Task: estimate the PBE result for tetragonal HfNbZrTiO8 (I-4).
Answer: magnetic moment per atom 0.0 μB/atom

Q: What does PBEsol give for Ga2InN3 (P3m1)?
A: The a-axis length is 3.290 Å and the c-axis length is 8.129 Å.

Q: What does PBE give for B on the C site (site 7 of 8) in rhombohedral SnSi7C8 (R3m) (dopant: B, 3.12%) (remark: doubtful)?
A: The M_tot per cell is 0.249 μB and the largest atomic spin magnetic moment is 0.035 μB.

Q: What does PBEsol give for orthorhombic MgZn2O3 (Imm2)?
A: The a-axis length is 3.239 Å, the unit-cell parameter b is 9.676 Å, the c-axis length is 4.536 Å, the density ρ is 4.745 g/cc, the average nearest-neighbour interatomic distance is 1.969 Å and the minimum nearest-neighbour distance is 1.962 Å.

Q: What does PET-MAD-S 1.6 (machine-learned potential) give for the dhcp Pd (0001) surface (15.8-Å-thick slab)?
A: The surface formation energy is 1.5 J/m2.
Experiment gives Pd (fcc, Fm-3m) a mean surface energy of 2.1 J/m².

Task: estimate the r2SCAN+D3(BJ) result for Zr on the Hf site in trigonal HfSnS4 (P3m1) (site fraction 1/4).
Answer: a-axis length 3.646 Å, c-axis length 11.88 Å, ⟨d⟩ from the doped site to its 6 NNs 2.562 Å and relative change in volume per atom 0.254 %

Task: estimate the WC result for hexagonal Lu3Sc5Te (P-62m) (remark: doubtful: it includes the strain energy of another functional's geometry).
Answer: enthalpy of mixing ΔH_mix from the P-62m end members Lu8Te and Sc8Te 0.264 meV per atom

Task: estimate the PBE+D3(BJ) result for an isolated sheet of rhombohedral Al2SeS (R3m) (3L) (remark: doubtful).
Answer: conduction band minimum below the vacuum level 4.1 eV

Q: What does PBE give for the tetragonal LaFePtSi2 (100) surface (I-4m2) (6.1-Å-thick slab) (remark: doubtful)?
A: The surface formation energy is 1.6 J/m2.

Task: estimate the optB88-vdW result for a neutral vacancy on the Cu sublattice in orthorhombic CuAl4 (Immm) (Al-rich environment, 35 atoms per supercell) (remark: doubtful: it includes the strain energy of another functional's geometry).
Answer: E_f 0.4 eV

Q: What does PET-OMat-S (machine-learned potential) give for neutral N at an interstitial site in rhombohedral MnSe (R-3m) (Mn-rich environment, 28 atoms per supercell)?
A: The E_f is 1.3 eV.

Q: What does r2SCAN give for the trigonal SnO2 (0001) surface (P3_121) (10.6-Å-thick slab)?
A: The calculated bandgap energy is 2.3 eV.
In experiments on bulk SnO2 (phase not stated), the band gap is 3.5 eV (before swift heavy ion irradiation).